First-principles data

compound	space group	functional	remark	formation energy from the elements [eV atom⁻¹]	measured
orthorhombic magnesium chromate	Cmcm, no. 63	PBEsol	-	-2.21	MgCrO4 (phase not stated): formation enthalpy -318.3 kcal/mol
Pb4S2TeSe	Pm	PBE	doubtful: it includes the strain energy of another functional's geometry	-0.47	-
rhombohedral HgP2Ru	R3m, no. 160	rSCAN	doubtful: it includes the strain energy of another functional's geometry	0.10	-
orthorhombic AuIn3Ni2	Cmmm, no. 65	LDA	-	-0.24	-
trigonal Ge2SiSn	P3m1, no. 156	optB86b-vdW	doubtful: it includes the strain energy of another functional's geometry	0.10	-
rhombohedral Mg5S3Se2	R3m, no. 160	r²SCAN	doubtful: it includes the strain energy of another functional's geometry	-1.58	-
rhombohedral CoNiSi4	R-3m, no. 166	PBE	-	-0.44	-
Mo2GeC	P-4m2	PBEsol	-	0.53	-
Ti2CoNiSi2	P21/m	r²SCAN	-	-0.82	-
NaCl-type sodium hydride	-	PET-MAD-S 1.6 (machine-learned potential)	-	-0.26	formation enthalpy -56 kJ/mol (298 K, calorimetry)
monoclinic I2LiN2Sc	P2_1/c, no. 14	optB86b-vdW	doubtful: it includes the strain energy of another functional's geometry	-0.94	-
cubic BaBiNaO6Ti	F-43m, no. 216	revPBE	doubtful: it includes the strain energy of another functional's geometry	-1.96	-